Crystal & Space group & Method & Remark & Calculated band gap with spin-orbit coupling [eV] \\
\hline
rhombohedral Mn4SnS8 & R-3m, no. 166 & r2SCAN meta-GGA & - & 0.00 \\
orthorhombic CuInZrTeSe2 & Cmcm, no. 63 & r2SCAN+rVV10 & - & 0.00 \\
cubic CaMgHgPb & F-43m, no. 216 & r2SCAN meta-GGA & - & 0.00 \\
orthorhombic Y2PdAu8 & Immm, no. 71 & r2SCAN meta-GGA & - & 0.00 \\
tetragonal Sc2AuAlC & P4/mmm, no. 123 & r2SCAN meta-GGA & - & 0.00 \\
rhombohedral CaSn2Sb2 & R-3m, no. 166 & HSE06 hybrid DFT & - & 0.00 \\
tetragonal SrGaBi2 & P4/nmm, no. 129 & r2SCAN+rVV10 & - & 0.00 \\
orthorhombic Hf2AsPS2 & Imm2, no. 44 & r2SCAN meta-GGA & - & 0.00 \\
monoclinic Ni5Pt2 & C2/m, no. 12 & r2SCAN meta-GGA & - & 0.00 \\
trigonal BiAlSbO6 & P-31c, no. 163 & r2SCAN meta-GGA & - & 0.00 \\
rhombohedral Y8PdTe4Se3 & R-3m, no. 166 & HSE06 hybrid DFT & - & 0.00 \\
Sr3Rh2Pd2Sb4 & P-3m1 & HSE06 hybrid DFT & - & 0.00 \\
monoclinic Ti2FeSb & P21/m, no. 11 & r2SCAN meta-GGA & - & 0.00 \\
Mn2Co4GaSn & R-3m & r2SCAN meta-GGA & - & 0.00 \\
Au12Zn3Al & P4/mmm & r2SCAN meta-GGA & - & 0.00 \\
BaTh2P3 & P63/mmc & HSE06 hybrid DFT & - & 0.00 \\
TlCuPaS4 & P21/m & r2SCAN meta-GGA & - & 0.00 \\
tetragonal U2SbO2 & I4/mmm, no. 139 & r2SCAN meta-GGA & - & 0.00 \\
monoclinic Li6Au5Zn & C2/m, no. 12 & r2SCAN meta-GGA & - & 0.00 \\
hexagonal ZrTa4S8 & P63/mmc, no. 194 & r2SCAN meta-GGA & - & 0.00 \\
NdSb & P4/mmm & r2SCAN+rVV10 & 4f levels left out & 0.00 \\
tetragonal AgAu6Ge & P4/mmm, no. 123 & r2SCAN meta-GGA & - & 0.00 \\
orthorhombic K2Na2NbW3O12 & Pmm2, no. 25 & r2SCAN+U & - & 0.00 \\
orthorhombic UNi2SiC & Cmcm, no. 63 & r2SCAN meta-GGA & - & 0.00 \\